Relaxed structures from a DFT study of W on Ag's site at the 1/2⟨110⟩ edge dislocation in Ag (Fm-3m)

They can include metastable forms and reference structures, such as a clean host or a free molecule. Learned potentials proposed many of the starting structures, and made any amorphous part.

The defect in the dipole's cell (Ag743W), relaxed in PBEsol with the first 502 atoms held:
744
Lattice="44.7243 0 0 0.0742 28.0606 2.4825 0 0 9.93" pbc="T T T"
Ag 17.828 1.309 0.727
Ag 14.84 1.382 0.706
Ag 21.371 8.113 0.733
Ag 26.768 0.944 0.816
Ag 29.738 0.881 0.825
Ag 32.713 0.858 0.827
Ag 35.686 0.871 0.828
Ag 38.652 0.923 0.821
Ag 41.619 1.02 0.801
Ag 23.794 1.052 0.793
Ag 20.813 1.187 0.76
Ag 2.205 8.219 0.763
Ag 18.615 8.267 0.823
Ag 4.942 8.344 0.886
Ag 15.89 8.344 0.969
Ag 7.666 8.354 1.034
Ag 10.408 8.318 1.119
Ag 13.159 8.323 1.093
Ag 7.291 3.689 1.427
Ag 10.323 3.689 1.405
Ag 13.361 3.683 1.412
Ag 16.388 3.652 1.448
Ag 22.384 3.413 1.539
Ag 1.283 3.509 1.516
Ag 19.396 3.549 1.497
Ag 4.277 3.631 1.471
Ag 28.517 10.221 1.529
Ag 31.339 10.193 1.513
Ag 34.165 10.188 1.512
Ag 36.99 10.206 1.524
Ag 39.812 10.262 1.542
Ag 28.304 3.215 1.581
Ag 31.247 3.175 1.585
Ag 34.188 3.17 1.587
Ag 37.128 3.201 1.586
Ag 25.353 3.294 1.567
Ag 40.073 3.27 1.574
Ag 43.03 3.377 1.551
Ag 25.702 10.288 1.553
Ag 22.903 10.407 1.585
Ag 42.62 10.367 1.566
Ag 20.121 10.562 1.635
Ag 39.712 17.345 1.584
Ag 25.831 17.373 1.585
Ag 17.342 10.686 1.708
Ag 23.053 17.515 1.652
Ag 20.268 17.665 1.696
Ag 17.464 17.769 1.726
Ag 14.562 10.723 1.789
Ag 8.808 5.973 2.09
Ag 11.844 5.965 2.076
Ag 14.892 5.957 2.115
Ag 32.773 19.72 2.148
Ag 17.975 5.896 2.209
Ag 5.738 5.956 2.161
Ag 30.025 19.703 2.204
Ag 35.52 19.691 2.205
Ag 41.464 5.625 2.344
Ag 23.972 5.651 2.331
Ag 44.409 5.737 2.311
Ag 21.005 5.773 2.288
Ag 2.676 5.865 2.253
Ag 32.761 12.556 2.338
Ag 27.299 19.698 2.344
Ag 38.246 19.675 2.345
Ag 29.819 5.511 2.363
Ag 32.726 5.492 2.366
Ag 35.631 5.503 2.367
Ag 38.542 5.545 2.361
Ag 26.904 5.562 2.354
Ag 27.154 12.611 2.386
Ag 29.958 12.569 2.353
Ag 35.565 12.558 2.35
Ag 38.371 12.588 2.378
Ag 24.356 12.707 2.422
Ag 41.173 12.672 2.41
Ag 21.567 12.853 2.458
Ag 18.78 12.996 2.5
Ag 24.57 19.807 2.48
Ag 40.269 26.726 2.541
Ag 25.29 26.754 2.535
Ag 22.306 26.885 2.501
Ag 19.326 27.015 2.471
Ag 16.354 27.112 2.452
Ag 15.985 13.076 2.55
Ag 21.801 19.961 2.551
Ag 18.983 20.08 2.573
Ag 31.277 26.631 2.572
Ag 34.289 26.625 2.573
Ag 37.287 26.649 2.564
Ag 28.276 26.666 2.561
Ag 19.32 1.252 3.226
Ag 13.339 1.399 3.183
Ag 16.335 1.353 3.197
Ag 31.307 7.837 3.17
Ag 34.17 7.833 3.171
Ag 25.595 7.933 3.179
Ag 28.447 7.867 3.174
Ag 37.033 7.854 3.174
Ag 39.893 7.911 3.177
Ag 22.768 8.042 3.195
Ag 42.737 8.008 3.181
Ag 0.821 8.142 3.21
Ag 28.582 14.949 3.192
Ag 31.373 14.935 3.154
Ag 34.161 14.929 3.153
Ag 36.953 14.933 3.188
Ag 25.787 15.014 3.243
Ag 39.749 14.986 3.238
Ag 28.253 0.907 3.305
Ag 31.225 0.865 3.309
Ag 34.2 0.86 3.31
Ag 37.169 0.891 3.308
Ag 25.282 0.993 3.289
Ag 40.134 0.966 3.295
Ag 22.304 1.118 3.26
Ag 43.105 1.082 3.269
Ag 19.987 8.192 3.252
Ag 3.578 8.291 3.299
Ag 22.998 15.146 3.287
Ag 20.211 15.298 3.324
Ag 17.251 8.322 3.375
Ag 6.304 8.363 3.445
Ag 17.415 15.407 3.36
Ag 20.63 22.358 3.43
Ag 17.692 22.455 3.404
Ag 14.527 8.338 3.522
Ag 23.609 22.231 3.481
Ag 9.034 8.334 3.572
Ag 11.785 8.315 3.603
Ag 26.657 22.117 3.568
Ag 38.895 22.092 3.571
Ag 29.737 22.073 3.653
Ag 32.779 22.068 3.678
Ag 35.819 22.06 3.653
Ag 5.781 3.67 3.93
Ag 8.806 3.692 3.894
Ag 11.843 3.686 3.887
Ag 14.876 3.675 3.91
Ag 32.771 17.316 3.92
Ag 35.542 17.3 3.949
Ag 23.871 3.349 4.037
Ag 41.549 3.32 4.047
Ag 44.516 3.442 4.017
Ag 20.892 3.481 4.002
Ag 2.778 3.575 3.977
Ag 17.894 3.609 3.955
Ag 27.108 10.249 4.022
Ag 29.928 10.204 4.002
Ag 32.752 10.188 3.993
Ag 35.578 10.193 3.999
Ag 38.402 10.228 4.015
Ag 24.3 10.341 4.05
Ag 41.218 10.309 4.035
Ag 27.222 17.332 4.026
Ag 30.001 17.311 3.951
Ag 38.321 17.31 4.025
Ag 26.83 3.249 4.058
Ag 29.776 3.19 4.066
Ag 32.718 3.168 4.068
Ag 35.658 3.181 4.069
Ag 38.599 3.23 4.064
Ag 44.016 10.436 4.065
Ag 21.511 10.482 4.09
Ag 24.442 17.438 4.104
Ag 18.733 10.634 4.151
Ag 15.952 10.715 4.233
Ag 21.663 17.594 4.159
Ag 18.868 17.723 4.195
Ag 22.225 24.591 4.223
Ag 19.252 24.716 4.192
Ag 13.175 10.72 4.3
Ag 31.262 24.349 4.346
Ag 34.299 24.343 4.347
Ag 28.23 24.369 4.316
Ag 37.328 24.352 4.319
Ag 25.218 24.456 4.268
Ag 16.433 5.937 4.64
Ag 7.278 5.972 4.6
Ag 10.327 5.968 4.559
Ag 13.363 5.963 4.571
Ag 31.397 19.716 4.645
Ag 34.149 19.71 4.645
Ag 19.499 5.839 4.736
Ag 4.199 5.92 4.693
Ag 28.363 5.532 4.842
Ag 31.273 5.498 4.847
Ag 34.178 5.494 4.849
Ag 37.086 5.52 4.848
Ag 25.441 5.602 4.827
Ag 40.001 5.581 4.837
Ag 22.495 5.708 4.795
Ag 42.932 5.678 4.812
Ag 1.173 5.801 4.769
Ag 31.359 12.56 4.825
Ag 34.163 12.555 4.823
Ag 36.968 12.568 4.845
Ag 28.661 19.69 4.751
Ag 36.885 19.673 4.752
Ag 28.556 12.584 4.85
Ag 39.773 12.623 4.877
Ag 25.754 12.651 4.886
Ag 22.96 12.776 4.922
Ag 25.937 19.738 4.901
Ag 17.839 27.069 4.942
Ag 20.174 12.93 4.96
Ag 17.383 13.045 5.007
Ag 23.192 19.886 5.006
Ag 20.397 20.026 5.048
Ag 26.782 26.703 5.033
Ag 38.779 26.68 5.037
Ag 23.798 26.817 5.001
Ag 20.815 26.952 4.968
Ag 29.774 26.643 5.051
Ag 32.783 26.625 5.056
Ag 35.791 26.632 5.053
Ag 32.767 14.932 5.63
Ag 35.556 14.927 5.65
Ag 20.813 1.187 5.725
Ag 17.828 1.309 5.692
Ag 14.84 1.382 5.671
Ag 29.877 7.848 5.654
Ag 32.739 7.832 5.652
Ag 35.602 7.84 5.655
Ag 27.019 7.895 5.659
Ag 38.464 7.878 5.658
Ag 24.177 7.982 5.667
Ag 41.318 7.954 5.66
Ag 21.371 8.113 5.698
Ag 44.147 8.07 5.673
Ag 2.206 8.219 5.728
Ag 29.979 14.938 5.652
Ag 38.352 14.95 5.695
Ag 27.184 14.973 5.7
Ag 24.391 15.073 5.749
Ag 26.768 0.944 5.781
Ag 29.738 0.881 5.79
Ag 32.713 0.858 5.792
Ag 35.686 0.87 5.793
Ag 38.651 0.923 5.786
Ag 41.619 1.02 5.766
Ag 23.794 1.052 5.758
Ag 18.615 8.267 5.788
Ag 21.605 15.224 5.789
Ag 18.814 15.36 5.824
Ag 4.942 8.344 5.851
Ag 15.89 8.344 5.934
Ag 22.113 22.297 5.934
Ag 19.157 22.411 5.897
Ag 7.666 8.354 5.999
Ag 25.123 22.168 6.002
Ag 10.408 8.318 6.084
Ag 13.159 8.323 6.058
Ag 28.201 22.086 6.099
Ag 37.353 22.067 6.1
Ag 31.261 22.07 6.155
Ag 34.295 22.064 6.155
Ag 4.277 3.631 6.436
Ag 7.291 3.689 6.392
Ag 10.324 3.689 6.37
Ag 13.361 3.683 6.378
Ag 16.388 3.652 6.413
Ag 31.386 17.315 6.411
Ag 34.156 17.31 6.41
Ag 28.304 3.215 6.546
Ag 25.353 3.294 6.532
Ag 40.073 3.27 6.54
Ag 22.384 3.413 6.504
Ag 43.03 3.377 6.516
Ag 1.283 3.509 6.481
Ag 19.396 3.549 6.462
Ag 28.517 10.221 6.494
Ag 31.34 10.193 6.478
Ag 34.165 10.188 6.477
Ag 36.99 10.206 6.489
Ag 25.702 10.289 6.518
Ag 39.812 10.262 6.507
Ag 42.62 10.367 6.531
Ag 28.612 17.314 6.467
Ag 36.931 17.296 6.466
Ag 39.712 17.345 6.549
Ag 25.831 17.373 6.55
Ag 31.247 3.175 6.55
Ag 34.188 3.17 6.552
Ag 37.128 3.201 6.55
Ag 22.903 10.407 6.55
Ag 20.121 10.562 6.6
Ag 23.053 17.515 6.617
Ag 17.343 10.687 6.673
Ag 20.268 17.665 6.661
Ag 17.464 17.769 6.691
Ag 23.719 24.522 6.727
Ag 20.736 24.657 6.689
Ag 17.773 24.765 6.664
Ag 14.563 10.723 6.754
Ag 32.781 24.347 6.833
Ag 35.816 24.342 6.819
Ag 26.722 24.403 6.775
Ag 29.744 24.354 6.817
Ag 38.835 24.379 6.779
Ag 11.843 5.965 7.041
Ag 5.738 5.956 7.126
Ag 8.807 5.973 7.055
Ag 14.893 5.957 7.08
Ag 32.773 19.72 7.113
Ag 2.676 5.865 7.218
Ag 17.974 5.896 7.174
Ag 30.026 19.703 7.169
Ag 35.52 19.691 7.17
Ag 29.819 5.511 7.328
Ag 32.726 5.492 7.331
Ag 35.631 5.503 7.332
Ag 38.542 5.546 7.326
Ag 26.904 5.562 7.319
Ag 41.464 5.625 7.309
Ag 23.972 5.651 7.296
Ag 44.409 5.737 7.276
Ag 21.005 5.773 7.252
Ag 29.958 12.569 7.318
Ag 32.761 12.556 7.303
Ag 35.565 12.558 7.314
Ag 38.371 12.589 7.343
Ag 27.299 19.698 7.309
Ag 38.246 19.675 7.31
Ag 27.154 12.611 7.351
Ag 24.356 12.707 7.386
Ag 41.173 12.673 7.375
Ag 21.567 12.853 7.423
Ag 24.57 19.807 7.445
Ag 19.326 27.015 7.436
Ag 16.354 27.112 7.416
Ag 18.78 12.996 7.465
Ag 15.985 13.076 7.515
Ag 21.801 19.961 7.516
Ag 18.983 20.08 7.538
Ag 31.277 26.631 7.537
Ag 34.289 26.625 7.538
Ag 37.287 26.649 7.529
Ag 28.276 26.666 7.526
Ag 40.269 26.726 7.506
Ag 25.29 26.754 7.5
Ag 22.306 26.885 7.466
Ag 13.339 1.398 8.148
Ag 31.307 7.837 8.135
Ag 34.17 7.833 8.136
Ag 25.595 7.933 8.144
Ag 28.447 7.867 8.139
Ag 37.033 7.854 8.139
Ag 39.893 7.911 8.141
Ag 42.737 8.008 8.146
Ag 31.374 14.934 8.119
Ag 34.161 14.929 8.118
Ag 22.304 1.118 8.225
Ag 43.105 1.082 8.234
Ag 19.32 1.252 8.191
Ag 16.335 1.353 8.162
Ag 22.768 8.043 8.16
Ag 0.821 8.142 8.175
Ag 19.987 8.192 8.217
Ag 28.582 14.949 8.157
Ag 36.954 14.932 8.153
Ag 25.787 15.014 8.208
Ag 39.749 14.986 8.203
Ag 28.253 0.907 8.27
Ag 31.225 0.865 8.274
Ag 34.2 0.86 8.275
Ag 37.169 0.891 8.273
Ag 25.282 0.993 8.254
Ag 40.134 0.966 8.26
Ag 3.578 8.291 8.264
Ag 17.251 8.322 8.34
Ag 22.998 15.146 8.252
Ag 20.211 15.298 8.289
Ag 17.414 15.407 8.325
Ag 6.304 8.363 8.41
Ag 23.609 22.231 8.445
Ag 20.63 22.358 8.395
Ag 17.692 22.455 8.369
Ag 9.034 8.333 8.537
Ag 14.527 8.338 8.487
Ag 26.657 22.117 8.533
Ag 38.895 22.092 8.536
Ag 11.785 8.315 8.568
Ag 29.736 22.073 8.618
Ag 32.778 22.068 8.644
Ag 35.819 22.06 8.618
Ag 2.778 3.575 8.942
Ag 17.894 3.609 8.92
Ag 5.782 3.67 8.895
Ag 8.805 3.692 8.86
Ag 11.843 3.686 8.852
Ag 14.877 3.675 8.874
Ag 30 17.311 8.915
Ag 32.771 17.316 8.884
Ag 35.542 17.3 8.913
Ag 26.83 3.249 9.023
Ag 29.776 3.19 9.031
Ag 32.718 3.168 9.033
Ag 35.658 3.181 9.034
Ag 38.599 3.23 9.029
Ag 23.871 3.349 9.002
Ag 41.55 3.319 9.012
Ag 44.516 3.442 8.982
Ag 20.893 3.481 8.967
Ag 27.108 10.249 8.987
Ag 29.928 10.204 8.967
Ag 32.752 10.188 8.958
Ag 35.578 10.193 8.964
Ag 38.402 10.228 8.98
Ag 24.3 10.341 9.015
Ag 41.218 10.309 9
Ag 44.016 10.436 9.03
Ag 27.222 17.332 8.99
Ag 38.321 17.309 8.989
Ag 21.51 10.483 9.055
Ag 18.732 10.634 9.116
Ag 24.442 17.438 9.068
Ag 21.663 17.594 9.123
Ag 15.952 10.715 9.198
Ag 18.868 17.723 9.159
Ag 25.218 24.456 9.233
Ag 22.225 24.591 9.188
Ag 19.252 24.716 9.157
Ag 13.175 10.721 9.265
Ag 31.262 24.349 9.311
Ag 34.3 24.343 9.312
Ag 28.231 24.369 9.281
Ag 37.328 24.352 9.284
Ag 10.328 5.968 9.524
Ag 13.363 5.963 9.535
Ag 16.434 5.937 9.606
Ag 7.278 5.973 9.566
Ag 31.397 19.716 9.609
Ag 34.149 19.71 9.609
Ag 1.173 5.801 9.734
Ag 19.5 5.839 9.701
Ag 4.199 5.92 9.658
Ag 28.661 19.69 9.715
Ag 36.885 19.673 9.716
Ag 28.363 5.532 9.807
Ag 31.273 5.498 9.812
Ag 34.178 5.494 9.814
Ag 37.086 5.52 9.813
Ag 25.441 5.602 9.792
Ag 40.001 5.581 9.802
Ag 22.495 5.708 9.76
Ag 42.932 5.678 9.777
Ag 28.556 12.584 9.816
Ag 31.36 12.56 9.79
Ag 34.163 12.555 9.788
Ag 36.968 12.568 9.81
Ag 39.773 12.623 9.842
Ag 25.754 12.651 9.851
Ag 22.961 12.776 9.887
Ag 20.174 12.93 9.925
Ag 25.937 19.739 9.865
Ag 20.815 26.952 9.932
Ag 17.839 27.069 9.906
Ag 17.383 13.045 9.972
Ag 23.192 19.886 9.97
Ag 20.397 20.026 10.012
Ag 29.774 26.643 10.015
Ag 32.783 26.625 10.02
Ag 35.791 26.632 10.017
Ag 26.782 26.703 9.997
Ag 38.779 26.68 10.001
Ag 23.798 26.817 9.965
Ag 29.877 7.848 10.619
Ag 32.739 7.832 10.617
Ag 35.602 7.84 10.62
Ag 27.019 7.895 10.624
Ag 38.464 7.878 10.623
Ag 24.177 7.982 10.632
Ag 41.318 7.954 10.625
Ag 44.147 8.07 10.638
Ag 29.979 14.938 10.616
Ag 32.767 14.932 10.595
Ag 35.557 14.928 10.613
Ag 38.352 14.95 10.66
Ag 27.184 14.973 10.664
Ag 24.391 15.073 10.713
Ag 21.605 15.224 10.753
Ag 18.814 15.36 10.788
Ag 22.113 22.297 10.898
Ag 19.158 22.411 10.861
Ag 25.123 22.168 10.966
Ag 28.2 22.085 11.064
Ag 31.261 22.07 11.119
Ag 34.295 22.064 11.119
Ag 37.354 22.067 11.065
Ag 28.612 17.314 11.432
Ag 31.387 17.315 11.375
Ag 34.156 17.31 11.374
Ag 36.93 17.296 11.43
Ag 17.773 24.765 11.628
Ag 26.722 24.403 11.739
Ag 38.835 24.379 11.743
Ag 23.719 24.522 11.691
Ag 20.736 24.657 11.653
Ag 32.781 24.346 11.797
Ag 35.816 24.342 11.783
Ag 29.744 24.354 11.781
Ag 2.853 1.276 0.74
Ag 5.831 1.371 0.712
Ag 8.821 1.404 0.7
Ag 11.835 1.408 0.7
Ag 44.594 1.15 0.773
Ag 0.684 10.511 1.604
Ag 3.463 10.662 1.666
Ag 6.243 10.736 1.747
Ag 42.49 17.479 1.653
Ag 0.55 17.631 1.696
Ag 3.345 17.741 1.726
Ag 6.17 17.842 1.722
Ag 14.646 17.823 1.748
Ag 9.019 10.732 1.815
Ag 11.79 10.716 1.832
Ag 9.004 17.838 1.759
Ag 11.822 17.845 1.76
Ag 43.965 12.809 2.443
Ag 7.435 27.148 2.447
Ag 10.409 27.179 2.444
Ag 13.382 27.161 2.446
Ag 2.026 12.958 2.479
Ag 4.819 13.071 2.525
Ag 40.979 19.775 2.481
Ag 43.251 26.847 2.509
Ag 1.503 26.982 2.479
Ag 4.475 27.083 2.457
Ag 7.612 13.11 2.574
Ag 10.404 13.102 2.602
Ag 13.191 13.099 2.594
Ag 43.75 19.925 2.557
Ag 1.844 20.051 2.569
Ag 4.703 20.141 2.557
Ag 7.534 20.19 2.559
Ag 10.407 20.202 2.577
Ag 13.271 20.192 2.585
Ag 16.132 20.155 2.578
Ag 1.36 1.217 3.239
Ag 4.341 1.33 3.21
Ag 7.324 1.394 3.19
Ag 10.328 1.411 3.181
Ag 42.54 15.107 3.281
Ag 0.603 15.262 3.317
Ag 3.395 15.384 3.349
Ag 6.198 15.463 3.378
Ag 9.003 15.478 3.406
Ag 11.806 15.479 3.413
Ag 14.611 15.459 3.394
Ag 0.199 22.324 3.434
Ag 3.14 22.428 3.406
Ag 6.052 22.508 3.406
Ag 8.955 22.534 3.389
Ag 11.864 22.539 3.388
Ag 14.774 22.514 3.39
Ag 41.942 22.197 3.484
Ag 2.074 10.59 4.115
Ag 41.101 17.404 4.104
Ag 4.853 10.709 4.187
Ag 43.88 17.556 4.161
Ag 1.95 17.695 4.196
Ag 4.761 17.793 4.206
Ag 7.582 17.84 4.223
Ag 10.408 17.848 4.244
Ag 13.234 17.837 4.239
Ag 16.056 17.801 4.221
Ag 43.33 24.555 4.23
Ag 1.578 24.682 4.195
Ag 4.53 24.782 4.182
Ag 7.473 24.843 4.174
Ag 16.297 24.805 4.174
Ag 10.41 24.864 4.165
Ag 13.352 24.852 4.17
Ag 7.633 10.738 4.268
Ag 10.405 10.72 4.314
Ag 40.338 24.427 4.272
Ag 42.57 12.735 4.908
Ag 0.634 12.888 4.942
Ag 39.611 19.711 4.901
Ag 5.954 27.13 4.932
Ag 14.869 27.143 4.929
Ag 8.922 27.17 4.928
Ag 11.894 27.171 4.928
Ag 3.422 13.022 4.984
Ag 6.216 13.092 5.033
Ag 42.357 19.851 5.01
Ag 41.76 26.784 5.007
Ag 44.742 26.914 4.976
Ag 2.989 27.04 4.95
Ag 9.009 13.107 5.075
Ag 11.797 13.104 5.086
Ag 14.588 13.091 5.057
Ag 0.431 19.993 5.051
Ag 3.264 20.1 5.058
Ag 17.559 20.122 5.059
Ag 6.118 20.168 5.061
Ag 8.978 20.198 5.064
Ag 11.837 20.2 5.066
Ag 14.703 20.178 5.064
Ag 44.594 1.15 5.737
Ag 2.853 1.275 5.706
Ag 5.831 1.368 5.679
Ag 8.821 1.404 5.666
Ag 11.835 1.408 5.664
Ag 41.147 15.038 5.744
Ag 43.934 15.184 5.782
Ag 1.998 15.329 5.818
Ag 4.796 15.431 5.844
Ag 16.013 15.439 5.86
Ag 7.601 15.474 5.874
Ag 10.405 15.48 5.898
Ag 13.209 15.471 5.888
Ag 43.439 22.262 5.938
Ag 1.671 22.379 5.898
Ag 4.595 22.466 5.888
Ag 7.507 22.519 5.88
Ag 10.411 22.54 5.868
Ag 13.319 22.531 5.871
Ag 16.231 22.489 5.878
Ag 40.428 22.137 6.006
Ag 0.684 10.512 6.568
Ag 3.464 10.66 6.631
Ag 42.49 17.478 6.619
Ag 6.243 10.733 6.713
Ag 0.551 17.63 6.663
Ag 3.356 17.751 6.685
Ag 6.171 17.81 6.693
Ag 8.992 17.847 6.719
Ag 11.821 17.844 6.725
Ag 14.646 17.823 6.714
Ag 41.836 24.488 6.732
Ag 0.096 24.62 6.695
Ag 3.055 24.739 6.67
Ag 6.002 24.813 6.656
Ag 14.825 24.833 6.653
Ag 8.943 24.86 6.651
Ag 11.88 24.861 6.651
Ag 9.019 10.732 6.78
Ag 11.791 10.717 6.796
Ag 43.965 12.81 7.407
Ag 2.025 12.956 7.445
Ag 40.979 19.775 7.448
Ag 1.503 26.982 7.446
Ag 4.475 27.084 7.422
Ag 7.436 27.149 7.411
Ag 10.409 27.177 7.411
Ag 13.382 27.162 7.41
Ag 4.819 13.072 7.489
Ag 7.613 13.111 7.538
Ag 43.75 19.925 7.517
Ag 1.843 20.051 7.546
Ag 13.271 20.192 7.545
Ag 16.132 20.155 7.544
Ag 43.251 26.848 7.473
Ag 10.405 13.101 7.569
Ag 13.192 13.1 7.558
Ag 4.701 20.138 7.562
Ag 7.534 20.185 7.564
Ag 10.408 20.202 7.554
Ag 10.325 1.408 8.145
Ag 1.363 1.214 8.202
Ag 4.341 1.329 8.174
Ag 7.324 1.392 8.154
Ag 42.542 15.108 8.247
Ag 0.603 15.26 8.283
Ag 3.398 15.39 8.314
Ag 6.198 15.464 8.345
Ag 8.97 22.542 8.349
Ag 9.002 15.483 8.372
Ag 11.806 15.477 8.379
Ag 14.61 15.461 8.359
Ag 41.946 22.197 8.449
Ag 0.198 22.324 8.4
Ag 3.124 22.435 8.368
Ag 6.054 22.476 8.376
Ag 11.864 22.539 8.354
Ag 14.773 22.514 8.356
Ag 2.074 10.59 9.081
Ag 41.104 17.405 9.069
Ag 43.884 17.558 9.127
Ag 4.533 24.774 9.142
Ag 7.47 24.834 9.134
Ag 16.298 24.804 9.14
Ag 10.413 24.867 9.136
Ag 13.354 24.853 9.132
Ag 4.853 10.711 9.152
Ag 7.633 10.74 9.233
Ag 1.955 17.697 9.158
Ag 4.771 17.811 9.182
Ag 10.403 17.849 9.207
Ag 13.23 17.838 9.204
Ag 16.054 17.802 9.186
Ag 7.572 17.859 9.199
Ag 40.337 24.427 9.238
Ag 43.328 24.556 9.193
Ag 1.576 24.685 9.166
Ag 10.405 10.722 9.28
Ag 42.57 12.735 9.873
Ag 0.633 12.886 9.908
Ag 3.422 13.026 9.948
Ag 39.607 19.709 9.867
Ag 44.739 26.917 9.941
Ag 2.993 27.034 9.915
Ag 5.955 27.123 9.897
Ag 14.87 27.142 9.894
Ag 8.918 27.164 9.893
Ag 11.896 27.174 9.893
Ag 6.216 13.098 9.997
Ag 9.008 13.112 10.039
Ag 14.589 13.091 10.022
Ag 42.353 19.851 9.974
Ag 0.425 19.994 10.016
Ag 3.285 20.1 10.024
Ag 17.563 20.122 10.023
W 6.117 20.164 10.024
Ag 8.955 20.198 10.028
Ag 11.843 20.2 10.031
Ag 14.706 20.178 10.029
Ag 41.759 26.784 9.972
Ag 11.798 13.101 10.051
Ag 41.146 15.038 10.707
Ag 43.932 15.183 10.749
Ag 1.997 15.328 10.779
Ag 4.797 15.437 10.811
Ag 16.014 15.439 10.824
Ag 7.599 15.481 10.842
Ag 4.613 22.446 10.839
Ag 7.492 22.499 10.833
Ag 10.407 22.54 10.836
Ag 13.316 22.53 10.836
Ag 16.23 22.489 10.842
Ag 10.406 15.478 10.859
Ag 13.21 15.47 10.855
Ag 43.441 22.261 10.903
Ag 1.675 22.379 10.866
Ag 40.428 22.137 10.969
Ag 3.061 24.733 11.632
Ag 6.002 24.811 11.619
Ag 14.823 24.832 11.617
Ag 8.938 24.855 11.615
Ag 11.88 24.862 11.615
Ag 41.837 24.487 11.697
Ag 0.095 24.621 11.659
